DFT results

r2SCAN meta-GGA predicts that the (123) surface of K2Zn3Se4 [Ibam] has a surface energy γ of 0.3 J/m^2.
r2SCAN meta-GGA gives Bi3Cl10O10Y7 [Pm] an ε∞ (r2SCAN) of 4.21.